Calculated properties

| Compound | Space group | Case | Functional | Remark | Result |
|---|---|---|---|---|---|
| TaCuAl | Imma | - | MACE-MPA-0 (machine-learned potential) | without LO-TO splitting | maximum zone-center phonon frequency (no LO-TO splitting) 438 1/cm |
| tetragonal Cs<sub>2</sub>TiBr<sub>4</sub>Cl<sub>2</sub> | I4/mmm, #139 | - | optB88-vdW | - | VRH shear modulus G 7.85 GPa; Hill Young's modulus E<sub>H</sub> 20.09 GPa; c<sub>11</sub> 28.22 GPa; c<sub>12</sub> 6.00 GPa; c<sub>13</sub> 11.36 GPa |
| orthorhombic ordered Sr<sub>0.25</sub>Ca<sub>0.75</sub>Te<sub>0.5</sub>S<sub>0.5</sub> | Cmmm, #65 | under biaxial strain of -0.75% in the (001) plane | WC | - | calculated electronic band gap 1.71 eV |
| trigonal Y<sub>2</sub>S<sub>2</sub>Te | P-3m1, #164 | - | DFT (r2SCAN) | - | lattice constant a 4.477 Å; c 7.670 Å; mass density 4.609 g/cm^3; ⟨d<sub>NN</sub>⟩ 2.813 Å |